hybrid DFT (HSE06) predicts that the chlorine-hydrogen pair (Cl_{Se}–Hᵢ) in 2H-WSe₂ (2H structure with measured lattice constants, Cs-symmetric defect in charge state -1) has an average H–W bond length over 2 bonds to the defect H of 1.823 Å.